Computed values

Task: estimate the HISS result for Al1 Fe4 Si2 V1 (#166).
Answer: B0 292 GPa

Task: estimate the PET-OMat-S (machine-learned potential) result for Hf1 N1 Ta1 (#156).
Answer: B0 211 GPa